Computed values

| crystal | space group | case | theory | remark | result |
|---|---|---|---|---|---|
| SnPb2Si13 | P-42m | +1.2% biaxial strain in the (001) plane | DFT-PBEsol | - | energy relative to the unstrained cell 2.569 meV/atom; mean in-plane stress, positive in tension 1.492 GPa |
| VCd₃ | No. 221 | uniaxially strained by -1% along [110] | MACE-MPA-0 (machine-learned potential) | not the ground state | energy relative to the unstrained cell 0.436 meV/atom; uniaxial stress, positive in tension -0.722 GPa |
| Gd2AgZn | P4/mmm | -2% biaxial strain in the (001) plane | SevenNet-0 (machine-learned potential) | - | energy relative to the unstrained cell 3.643 meV/atom; mean in-plane stress, positive in tension -1.214 GPa |
| V₃Ru₂ | No. 123 | (110) plane strained biaxially by -1% | DFT-PBEsol | doubtful | energy relative to the unstrained cell 3.596 meV/atom |
| SrMg3PbN4 | Cm | +3% uniaxial strain along [001] | DFT (r2SCAN) | - | energy relative to the unstrained cell 4.322 meV/atom; uniaxial stress, positive in tension 2.984 GPa |
| wurtzite CdS | P63mc | -1% biaxial strain in the (10-10) plane | MACE-MPA-0 (machine-learned potential) | - | energy relative to the unstrained cell 1.124 meV/atom; mean in-plane stress, positive in tension -0.673 GPa |
| AuRhSe2 | P63/mmc | +4.5% shear strain between [0001] and [11-20] | PET-OMAD-S (machine-learned potential) | - | energy relative to the unstrained cell 2.262 meV/atom; shear stress 0.713 GPa |
| RhCu7 | Fm-3m | +2% biaxial strain in the (001) plane | PET-MAD-S 1.6 (machine-learned potential) | - | energy relative to the unstrained cell 3.854 meV/atom; mean in-plane stress, positive in tension 2.432 GPa |
| TiFe₄In | No. 216 | (111) plane strained biaxially by +2.4% | DFT (LDA) | doubtful | energy relative to the unstrained cell 15.30 meV/atom; mean in-plane stress, positive in tension 8.012 GPa |
| Pb₈S₅SeTe₂ | No. 10 | uniaxially strained by +4.5% along [001] | DFT-PBEsol | - | energy relative to the unstrained cell 8.383 meV/atom; uniaxial stress, positive in tension 2.307 GPa |
| Co₃CuAl₄ | No. 123 | uniaxial strain ∥ [100]: +2.4%, transverse dimensions constant | MACE-MPA-0 (machine-learned potential) | - | energy relative to the unstrained cell 5.181 meV/atom; uniaxial stress, positive in tension 5.559 GPa |
| Hg4ZnSeTe4 | R3m | -1% uniaxial strain along [0001] | GAM | doubtful: the differences between the cells may be largely numerical noise or rounding | energy relative to the unstrained cell 0.608 meV/atom |
| bcc Cr | - | +2.25% shear, axes [001] and [110] | PET-MAD-S 1.6 (machine-learned potential) | - | energy relative to the unstrained cell 1.823 meV/atom; shear stress 2.218 GPa |
| VTaSiC₃ | No. 156 | uniaxial strain ∥ [11̄00]: +1%, transverse dimensions constant | CHGNet 0.3.0 (machine-learned potential) | - | energy relative to the unstrained cell 0.607 meV/atom; uniaxial stress, positive in tension 1.706 GPa |
| SrGaSiH | No. 156 | (101̄0) plane strained biaxially by -2.4% | SOGGA | - | energy relative to the unstrained cell 8.182 meV/atom; mean in-plane stress, positive in tension -3.137 GPa |
| Sr3CaO12 | C2 | +5.4% shear strain between [010] and [001] | SevenNet-l3i5 (machine-learned potential) | doubtful: it relaxed to a cell whose proportions differ from the given one's by over 8% | energy relative to the unstrained cell 2.946 meV/atom; shear stress 1.202 GPa |
| h-BN | P63/mmc | -1.2% uniaxial strain along [1-100] | r²SCAN+rVV10 | - | energy relative to the unstrained cell 3.685 meV/atom; uniaxial stress, positive in tension -10.82 GPa |
| AuAgCl₆ | No. 149 | (0001) plane strained biaxially by +1.5% | DFT-PBEsol | - | energy relative to the unstrained cell 1.154 meV/atom; mean in-plane stress, positive in tension 0.635 GPa |
| Ga2AlN3 | P3m1 | +2% biaxial strain in the (0001) plane | DFT-PBEsol | - | energy relative to the unstrained cell 10.97 meV/atom; mean in-plane stress, positive in tension 8.148 GPa |
| Au₂Co₂TeO₆ | No. 12 | (010) plane strained biaxially by +3% | CHGNet 0.3.0 (machine-learned potential) | - | energy relative to the unstrained cell 9.053 meV/atom; mean in-plane stress, positive in tension 3.447 GPa |
| SiO₂ | No. 230 | (111) plane strained biaxially by -0.75% | DFT-PBEsol | - | energy relative to the unstrained cell 0.614 meV/atom; mean in-plane stress, positive in tension -0.709 GPa |
| Ti | P6/mmm | +1.2% shear strain between [11-20] and [1-100] | MEAM (force field) | - | energy relative to the unstrained cell 0.314 meV/atom; shear stress 0.472 GPa |
| Cs₂InH₅ | No. 123 | uniaxially strained by +1% along [110] | MACE-MPA-0 (machine-learned potential) | - | energy relative to the unstrained cell 0.114 meV/atom; uniaxial stress, positive in tension 0.163 GPa |
| CaMg₅Se₆ | No. 12 | (100) plane strained biaxially by -0.8% | PET-MAD-S 1.6 (machine-learned potential) | - | energy relative to the unstrained cell 1.182 meV/atom; mean in-plane stress, positive in tension -1.094 GPa |
| AuCuFe₂O₄ | No. 187 | (0001) plane strained biaxially by +2.4% | PET-OMat-S (machine-learned potential) | - | energy relative to the unstrained cell 9.289 meV/atom; mean in-plane stress, positive in tension 4.761 GPa |
| Fe₄CoPd₂Ni | No. 139 | (001) biaxial strain, ε∥ = +2.4%, ε⊥ = 0 | SevenNet-l3i5 (machine-learned potential) | - | energy relative to the unstrained cell 12.78 meV/atom; mean in-plane stress, positive in tension 6.283 GPa |
| Bi₂WO₆ | No. 41 | (001) plane strained biaxially by -4.5% | DFT (r2SCAN) | - | energy relative to the unstrained cell 36.30 meV/atom; mean in-plane stress, positive in tension -9.845 GPa |
| Ga₄AlBAs₆ | No. 156 | (112̄0) plane strained biaxially by +2% | GFN1-xTB (tight binding) | - | energy relative to the unstrained cell 6.551 meV/atom; mean in-plane stress, positive in tension 2.366 GPa |
| In₃AlNAs₃ | No. 156 | (0001) biaxial strain, ε∥ = +2.4%, ε⊥ = 0 | hybrid DFT (HSE06) | - | energy relative to the unstrained cell 13.45 meV/atom; mean in-plane stress, positive in tension 3.625 GPa |
| Ta₃Nb₂Rh | No. 123 | (001) plane strained biaxially by +1.5% | MACE-MPA-0 (machine-learned potential) | - | energy relative to the unstrained cell 8.609 meV/atom; mean in-plane stress, positive in tension 5.110 GPa |
| Ta₄Ru₂NiAl₉ | No. 99 | (001) biaxial strain, ε∥ = -4.5%, ε⊥ = 0 | SevenNet-l3i5 (machine-learned potential) | - | energy relative to the unstrained cell 75.20 meV/atom; mean in-plane stress, positive in tension -19.50 GPa |
| Ba₆Ni₅O₁₅ | No. 155 | (101̄0) plane strained biaxially by +2% | PET-OMat-S (machine-learned potential) | - | energy relative to the unstrained cell 6.503 meV/atom; mean in-plane stress, positive in tension 3.534 GPa |